With HSE06+D3, we obtain for monoclinic Ga2Bi2SeS (Cm) (periodic 1/1 multilayer) a mean separation ⟨d⟩ between sulfur and its 3 closest neighbors of 2.400 Å and a mean separation ⟨d⟩ between selenium and its 3 closest neighbors of 2.504 Å.
With r²SCAN+D3(BJ), we obtain for TiSnS4 (C2/m) a mean separation ⟨d⟩ between sulfur and its 3 closest neighbors of 2.501 Å.